DFT results

According to HSE06-D3(BJ)//r2SCAN+rVV10, the reaction H* + H* → H2(g) (recombinative desorption) at an adatom and the nearest rest atom (Si-H and Ge-H) on otherwise clean Si(111)-2×2 with adatoms (1.54 nm² cell) (remark: not checked against measurements) has a ΔE to the non-interacting products (reaction energy) of 1.37 eV, a reaction energy, final state = products on the surface before desorption of 1.28 eV and a product desorption energy of 0.09 eV.
At the optB88-vdW//r2SCAN+rVV10 level, the reaction Ru(chd)(CO)3 → Ru(chd)(CO)2* + CO* (Ru(chd)(CO)3 = tricarbonyl(1,3-cyclohexadiene)ruthenium) at a full inhibitor layer of (dimethylamino)trimethylsilane (bound by SiMe3(NMe2) → SiC5H14N* + ½ H2; 1.9 per nm²) on Ru(0001) (clean surface) (1.57 nm² surface unit cell) (remark: not checked against measurements; the inhibitors move aside, over an unknown barrier) shows a reaction energy with the products still adsorbed, referenced to the separated reactants of -2.39 eV.
At the r2SCAN on r2SCAN+rVV10 geometries level, the reaction Y-O + HF → Y-F + H-O of one molecule with one Y-O bond in non-crystalline Y$_2$O$_3$ (for one 2.19 Å Y–O linkage taken as typical, its attacked Y having 6 bonds to O and its outgoing O bridging 4 Y at 107°, 110° and 133° to the linkage) (remark: the same calculation in r2SCAN+rVV10 missed its lab check on reaction energies; a learned potential made the glass; other bonds change too; the search is unsure in glasses with a metal; the molecule falls apart with no barrier; the attacked bond doesn't fully break) shows an overall reaction energy from the free gas molecule and guest-free glass to the product (negative if downhill) of -1.14 eV.
According to optB88-vdW//rev-vdW-DF2, dissociation of adsorbed SiI$_2$ into SiI* and I* on Si-terminated CoSi$_2$(111) (remark: not checked against measurements) has a Δ$_r$E for separately adsorbed species of -0.21 eV.
At the r2SCAN+rVV10//rev-vdW-DF2 level, the dissociation of adsorbed Si$_3$H$_8$ into adsorbed SiH$_3$SiH$_2$SiH$_2$ and H on the Co/Si-terminated CoSi(100) surface (remark: not checked against measurements; an adsorbate has partly split; the slab's lower magnetic state isn't used) shows a Δ$_r$E for separately adsorbed species of -0.41 eV.
According to r2SCAN+rVV10, the reaction Si-O + HF → Si-F + H-O of one molecule with one Si-O bond in non-crystalline SiO$_2$ (search over bonds of this kind, lowest result) (remark: this method missed its lab check on reaction energies; a learned potential made the glass) has an overall reaction energy from the free gas molecule and guest-free glass to the product (negative if downhill) of -1.20 eV.
At the RPBE//rev-vdW-DF2 level, the reaction Rh(EtCp)(chd)* → Rh(cyclo[C(CHCH3)CHCHCHCH])(chd)* + H* on Rh(211) (chd: 1,3-cyclohexadiene) (remark: this method puts whole depositions too far uphill) shows a Δ$_r$E for separately adsorbed species of -1.24 eV.
At the optB88-vdW//r2SCAN+rVV10 level, the reaction O-[C6H11]* + Ru(EtCp)2 → O-Ru(EtCp)* + [C6H11]EtCp (Ru(EtCp)2 = bis(ethylcyclopentadienyl)ruthenium) at a full inhibitor layer of 3-hexyne (bound by hexyne + H* → C6H11*; 3.0 per nm²), less one molecule per cell, on hydroxylated m-ZrO$_2$($\bar{1}$11) surface (4.5 bridging OH/nm²) (1.33 nm² surface unit cell) (remark: not checked against measurements; other bonds change too; the reference layer relaxed to a lower form; the separated products may be too high) shows a reaction energy from the separated reactants to the separated products of 1.14 eV.